## Pd9Ti12Se8S16 in R-3m, (0001)-oriented surface
DFT (r2SCAN) results
electron work function: 5.09 eV

## BaSr(O2)2 in C2/m
DFT (r2SCAN) results
volume: 15.2 Å^3/atom

## Er2OS2 in P2_1/c
DFT (r2SCAN) results
G: 50 GPa
elastic modulus (E): 128 GPa

## GdLu2H3O3 in Pnma
DFT (r2SCAN) results
volume: 12.1 Å^3/atom

## OsAsP in Pbca
hybrid DFT (HSE06) results
theoretical electronic band gap: 0.00 eV

## K6Si2H5S4Cl in I4
hybrid DFT (HSE06) results
theoretical minimum direct energy gap: 4.84 eV
mass per unit volume: 1.78 g/cm^3
formation energy ΔE_cp relative to the most competing phases: 23 meV per atom

## Sr3Y8CrF32 in P1
r²SCAN0 results
volume: 13.0 Å^3/atom

## La3Ga5SiO14 in P3
DFT (r2SCAN) results
G: 46 GPa
elastic modulus (E): 118 GPa

## Sr5Ta4O15 in P-3m1
DFT (r2SCAN) results
volume: 13.3 Å^3/atom

## InSe in P-3m1
r²SCAN+rVV10 results
net spin moment: 0.00 μ_B/atom

## WC-type ZrTe
r²SCAN+rVV10 results
E_f: -1.07 eV atom⁻¹

## RhSnCl5 in P2_1, (10-1)-oriented surface
DFT (r2SCAN) results
surface energy: 0.02 J m⁻²

## RbTlCa6Nb16O32 in P1
DFT (r2SCAN) results
E_f: -2.79 eV atom⁻¹

## Be2GeTe4 in I-42m
r²SCAN+rVV10 results
volume: 26.5 Å^3/atom

## K24Bi7AuCl48 in P-1
HSEsol results
volume: 30.1 Å^3/atom

## Zn3CoSe4 in I-42m, (111)-oriented surface
DFT (r2SCAN) results
remark: may be polar
surface energy: 0.69 J m⁻²